DFT results

formula, system, method, remark, result
a-In–Ga–Zn–O with cation ratio In:Ga:Zn = 1:2:1, "Ga atom (bonded to 4 O; 2.41 Å from the defect) at interstitial H (charge -1; as a hydroxyl; nearest metals Ga at 2.3 Å, Ga at 2.4 Å, In at 2.5 Å, Ga at 2.6 Å and In at 2.9 Å)", r2SCAN, "such values missed their lab check; a learned potential made the glass; metals trap two of the electrons, and in HSE06 such forms are almost never as stable as charge +1; includes a lasting rearrangement of the glass", C_Q(⁷¹Ga) -15.8 MHz; quadrupolar asymmetry 0.88
amorphous Al2O3 on amorphous SiO2, O atom (bonded to 1 Si at 1.61 Å and 1 Al at 1.75 Å with an angle of 118°; 2.4 Å from the defect's centre; 0.4 Å into the amorphous SiO2 from the interface) at an O vacancy with added H (charge -1; 1.4 Å into the amorphous Al2O3 from the interface) in a stack, HSE06 ΔSCF, atoms' shifts narrowly missed their lab check; one small model of the interface; includes a wider rearrangement of the stack; includes this model's interface dipole, O 1s chemical shift from the average binding energy in the bulk-like region of the amorphous Al₂O₃ in the absence of the defect -0.21 eV
amorphous InZnO_x (In/Zn = 1/3), "O atom (bonded to 1 In and 3 Zn; to 3 Zn without the defect; 2.45 Å from the defect) at interstitial H (charge -1; as H on metal; nearest metals Zn at 1.6 Å, Zn at 1.7 Å, Zn at 2.8 Å, Zn at 3.1 Å and Zn at 3.2 Å)", LAK on r²SCAN geometries, such values missed their lab check; a learned potential made the glass; usually not the lowest form at this charge; includes a lasting rearrangement of the glass, ¹⁷O quadrupole coupling C_Q (eQV_zz/h) 2.31 MHz
amorphous InGaO_x (In/Ga = 2/1), "O atom (bonded to 2 In and 1 Ga; 3.61 Å from the defect) at interstitial H (charge -1; as H on metal; nearest metals In at 1.9 Å, In at 2.0 Å, In at 2.3 Å, Ga at 3.2 Å and In at 3.3 Å)", LAK on r²SCAN geometries, such values missed their lab check; a learned potential made the glass; usually not the lowest form at this charge, ¹⁷O quadrupole coupling C_Q (eQV_zz/h) 4.88 MHz